DFT results

BaAu2GeS4 (space group I222) | r2SCAN+rVV10 | ΔHf -0.86 eV atom⁻¹